Calculated properties

| crystal | system | method | remark | activation barrier from the adsorbed reactant [eV] |
|---|---|---|---|---|
| decomposition of adsorbed Ru(acac)2 to adsorbed Ru(CH3C(O)CHC(CH2)O)(acac) and adsorbed atomic hydrogen on Ru(10-15) | acac: acetylacetonate | optB88-vdW//rev-vdW-DF2 | the same calculation in rev-vdW-DF2 missed its lab check | 0.46 |
| SiF3CH3* → SiF2CH3* + F* on Mo(110) | - | RPBE//rev-vdW-DF2 | DFT didn't follow the whole path; the reactant is unbound in this method, so this means little | 0.71 |